Computed values

According to r2SCAN+D3(BJ)-ATM, a S dopant on an As site (site 2 of 2) in In2Ga5P5As2 (Cm, No. 8) (substituted fraction x = 1/6) has a calculated widest band gap in the vicinity of the Fermi level of 0.602 eV and a calculated E_gap (HOMO-LUMO) of 0.000 eV.
According to HSE06@PBE, Mg2SiO4 (Fd-3m, No. 227) has a calculated widest band gap in the vicinity of the Fermi level of 6.957 eV and a calculated E_gap (HOMO-LUMO) of 6.957 eV. When Mg2SiO4 (forsterite, Pnma) is measured, the band gap is 8.8 eV (298 K, approximate value).
At the r2SCAN0 level, a neutral Na vacancy in Na2Sb4O11 (R-3c) (34-atom cell) shows a calculated widest band gap in the vicinity of the Fermi level of 2.381 eV, a net spin magnetization integrated over the cell of 0.995 Bohr magnetons and a largest atomic spin magnetic moment of 0.173 Bohr magnetons.
At the r2SCAN+rVV10 level, a neutral O interstitial in MgZnSiO4 (Imma, No. 74) (periodic cell with 28 atoms) shows a calculated widest band gap in the vicinity of the Fermi level of 3.735 eV and a calculated E_gap (HOMO-LUMO) of 3.735 eV.